[r2SCAN+rVV10] one Cl2 molecule on free-standing graphene with a six-atom hole (one ring) whose 6 rim atoms are replaced by N, at the transition state for passing through: d(COM–sheet mid-plane) = 0.95 Å, lateral COM distance from the defect centre = 0.25 Å, acute angle between the molecule's axis and the sheet's normal = 15 degrees, sum of the net atomic Bader charges in the molecule = 0.00 e, shortest Cl(molecule)–N(sheet) distance = 2.86 Å, Cl-Cl bond length in the molecule = 1.953 Å